DFT results

We ran HSE06 (partly with r2SCAN force constants) + T-matrix and Boltzmann transport on Be on C's site in 4H-SiC [P63mc] (4H polytype, quasi-cubic (k) C site, charge +4, Be relaxed off the site, like an interstitial beside a vacancy, no free-carrier scattering, 1e20 defects/cm³, averaged over directions) (remark: the same calculation in r2SCAN missed its lab check on dopants that give free carriers; the defect's scattering is probably a little low; from a small supercell, whose images affect the defect strongly) and found that its κ_L reduction at 300 K is 58 % and its excess thermal resistivity at 300 K is 2.9 m K/kW.